DFT results

[r2SCAN+rVV10] Li₂Si₂O₅·10H₂O in Aea2: bulk modulus = 41 GPa